First-principles data

PBE+D3(BJ) gives a (11-20) slab of Al4AsP2Sb [R3m] (8.0 Å thick layer) an ionization energy of 5.20 eV.